Calculated properties

Within DFT-r2SCAN, the silver cadmium indium selenide AgCdInSe$_3$ (Cc) is found to have an electron effective mass m* of 0.06 m₀.
Within DFT-r2SCAN, CH4 (I-43m) (at 1 GPa) (remark: doubtful) is found to have a direction-averaged hole mass m$_h$ (harmonic mean) of 1.633 m₀.
Within PET-OMat-S (machine-learned potential), GeNi$_3$Pd$_2$Si$_3$ (Amm2) is found to have a V/N of 13.2 Å³/atom.
Pd$_8$Sn$_3$Pb intermetallic (Pm) (uniaxial strain ∥ [100]: -2%) was studied in DFT-r2SCAN, where its longest center-to-vertex distance in the Pd coordination polyhedron equals 3.269 Å.
AlB$_8$InP$_6$Sb$_4$ (Pm) (uniaxial strain ∥ [010]: +1%) was studied in DFT-HSE06, where its V/N equals 16.3 Å³/atom.
Nb$_6$AlGa intermetallic (Pm$\bar{3}$) was studied in DFT-r2SCAN, where its lattice parameter along the a axis equals 5.168 Å, its ρ equals 7.869 g/cc and its average nearest-neighbor distance ⟨d$_{NN}$⟩ equals 2.631 Å.
Within PBEsol+SOC, Hf$_3$FeIr$_2$ intermetallic (P4/mmm) is found to have a calculated VBM–CBM gap of 0.00 eV.
RuPt$_2$Ni$_2$Ga$_5$ intermetallic (P4mm) (P = 6 GPa) was studied in DFT (LDA), where its electronic DOS in a window of about ±0.2 eV centered on the Fermi energy equals 0.413 states/eV per atom.